KNaZn<sub>2</sub>P<sub>2</sub> (P-3m1)
functional: r²SCAN shifted to the HSE06 gap
zero-frequency electronic refractive index: 2.68
electronic part of the relative permittivity (ε<sub>el</sub>): 7.21
n(589 nm): 3.09
double refraction at long wavelengths: 0.558
birefringence at 589 nm: 0.812
energy at which direct absorption first reaches 1 per micrometre: 1.85 eV

Li<sub>3</sub>ScSe<sub>3</sub> (R-3)
functional: r²SCAN shifted to the HSE06 gap
zero-frequency electronic refractive index: 2.33
electronic part of the relative permittivity (ε<sub>el</sub>): 5.41
n(589 nm): 2.49
double refraction at long wavelengths: 0.007
birefringence at 589 nm: 0.016
Abbe value: 10

CsY5S8 (C2/m)
functional: r²SCAN+rVV10 shifted to the HSE06 gap
zero-frequency electronic refractive index: 2.26
electronic part of the relative permittivity (ε<sub>el</sub>): 5.10
n(589 nm): 2.37
double refraction at long wavelengths: 0.086
birefringence at 589 nm: 0.106
Abbe value: 14

Sr<sub>2</sub>Mg<sub>2</sub>As<sub>3</sub> (C2/m)
functional: r²SCAN+rVV10 shifted to the HSE06 gap
zero-frequency electronic refractive index: 2.86
electronic part of the relative permittivity (ε<sub>el</sub>): 8.21
n(589 nm): 3.34
double refraction at long wavelengths: 0.210
birefringence at 589 nm: 0.530
energy at which direct absorption first reaches 1 per micrometre: 1.51 eV